First-principles data

According to r2SCAN, the Ti solute–vacancy exchange jump into a neighboring Ag site of Ag (Fm3̄m, No. 225) (d = 2.9 Å, Δ(x, y, z) = (0, 0.5, 0.5) in fractional coordinates) (remark: not checked against measurements; not relaxed in its magnetic state) has a forward hop barrier of 0.55 eV. According to RPBE, the Zr solute–vacancy exchange jump into a neighboring Ru site of Ru (P6₃/mmc, No. 194) (d = 2.64 Å, Δ(x, y, z) = (0.33, 0.67, 0.5) in fractional coordinates) (remark: not checked against measurements) has a forward hop barrier of 0.40 eV.